First-principles data

| compound | symmetry | case | theory | remark | result |
|---|---|---|---|---|---|
| Ga5P4As | I-4m2 | - | GGA-PBE | - | ΔH_f -0.41 eV/atom |
| W2MoO9 | Cmmm | +3.6% biaxial strain in the (001) plane | GGA-PBE | - | mean biaxial stress (tension positive) 13.54 GPa |
| AgAu2 | Immm, No. 71 | - | LDA | without LO-TO splitting | maximum zone-center phonon frequency (no LO-TO splitting) 159 1/cm |
| rock-salt ZrN | Fm-3m | +2% biaxial strain in the (001) plane | vdW-DF-cx | without LO-TO splitting | maximum zone-center phonon frequency (no LO-TO splitting) 515 1/cm |